Simulation summary

[r²SCAN] hexagonal La1 Pt1 [No. 194]: basal-plane resistivity scaling figure of merit (ρ_0λ) = 20.41 10⁻¹⁶ Ω m², c-axis resistivity–mean free path product = 10.31 10⁻¹⁶ Ω m²
[GGA-PBEsol] tetragonal Ba2 Cu1 Zn1 [No. 123]: basal-plane resistivity scaling figure of merit (ρ_0λ) = 10.49 10⁻¹⁶ Ω m², c-axis resistivity–mean free path product = 11.08 10⁻¹⁶ Ω m², Poisson's ratio (Voigt–Reuss–Hill average) = 0.258, polycrystalline P-wave velocity = 2.857 km s⁻¹, v_t (polycrystal) = 1.631 km s⁻¹, θ_D from the mean sound velocity = 173.4 K
[r²SCAN] IrRhIn2 [P4/mmm]: basal-plane resistivity scaling figure of merit (ρ_0λ) = 13.24 10⁻¹⁶ Ω m², c-axis resistivity–mean free path product = 18.22 10⁻¹⁶ Ω m²
[r²SCAN] tetragonal Al2 Cu1 W1 [No. 123]: basal-plane resistivity scaling figure of merit (ρ_0λ) = 8.315 10⁻¹⁶ Ω m², c-axis resistivity–mean free path product = 8.727 10⁻¹⁶ Ω m²
[r²SCAN] trigonal Ni1 Ru2 [No. 164], +0.8% isotropic strain within the (0001) plane: basal-plane resistivity scaling figure of merit (ρ_0λ) = 3.920 10⁻¹⁶ Ω m², c-axis resistivity–mean free path product = 5.927 10⁻¹⁶ Ω m², strain energy = 3.118 meV atom⁻¹, mean biaxial stress (tension positive) = 4.945 GPa
[GGA-PBEsol] tetragonal Cu1 Hf1 Ir2 [No. 139], same cell size and shape as TaIr₂Cu: basal-plane resistivity scaling figure of merit (ρ_0λ) = 9.024 10⁻¹⁶ Ω m², c-axis resistivity–mean free path product = 11.49 10⁻¹⁶ Ω m²
[GGA-PBEsol] tetragonal Ag2 Au1 Ba1 Zn1 [No. 107]: basal-plane resistivity scaling figure of merit (ρ_0λ) = 16.67 10⁻¹⁶ Ω m², c-axis resistivity–mean free path product = 14.01 10⁻¹⁶ Ω m², Poisson's ratio (Voigt–Reuss–Hill average) = 0.377, polycrystalline P-wave velocity = 3.073 km s⁻¹, v_t (polycrystal) = 1.364 km s⁻¹, θ_D from the mean sound velocity = 162.3 K
[v2-sregTM] fcc elemental silver, under uniaxial strain of +1.6% in the [111] direction, other dimensions fixed: basal-plane resistivity scaling figure of merit (ρ_0λ) = 8.616 10⁻¹⁶ Ω m², c-axis resistivity–mean free path product = 8.728 10⁻¹⁶ Ω m²
[GGA-PBEsol] NiAs-type titanium arsenide [No. 194], at 4 GPa: basal-plane resistivity scaling figure of merit (ρ_0λ) = 16.60 10⁻¹⁶ Ω m², c-axis resistivity–mean free path product = 8.912 10⁻¹⁶ Ω m²
[GGA-PBEsol] hexagonal B2 Ba1 Rh3 [No. 191]: basal-plane resistivity scaling figure of merit (ρ_0λ) = 24.23 10⁻¹⁶ Ω m², c-axis resistivity–mean free path product = 14.13 10⁻¹⁶ Ω m², Poisson's ratio (Voigt–Reuss–Hill average) = 0.279, polycrystalline P-wave velocity = 5.916 km s⁻¹, v_t (polycrystal) = 3.276 km s⁻¹, θ_D from the mean sound velocity = 453.6 K
[r²SCAN] trigonal In2 La1 Y1 Zn2 [No. 164]: basal-plane resistivity scaling figure of merit (ρ_0λ) = 17.77 10⁻¹⁶ Ω m², c-axis resistivity–mean free path product = 36.37 10⁻¹⁶ Ω m², Poisson's ratio (Voigt–Reuss–Hill average) = 0.219, polycrystalline P-wave velocity = 4.311 km s⁻¹, v_t (polycrystal) = 2.586 km s⁻¹, θ_D from the mean sound velocity = 294.0 K
[GGA-PBEsol] tetragonal Ag2 Ga2 La1 [No. 139]: basal-plane resistivity scaling figure of merit (ρ_0λ) = 14.60 10⁻¹⁶ Ω m², c-axis resistivity–mean free path product = 8.739 10⁻¹⁶ Ω m², Poisson's ratio (Voigt–Reuss–Hill average) = 0.331, polycrystalline P-wave velocity = 4.058 km s⁻¹, v_t (polycrystal) = 2.039 km s⁻¹, θ_D from the mean sound velocity = 249.1 K